DFT results

ZnAg₆ in C2/m, monoclinic by DFT-r2SCAN → density of states N(E) averaged over approximately EF ± 0.2 eV 0.267 states/eV per atom